DFT results

Q: What does r²SCAN give for Ca2AlAsO6 (P2_1/c)?
A: The ε_elec from r2SCAN is 3.71.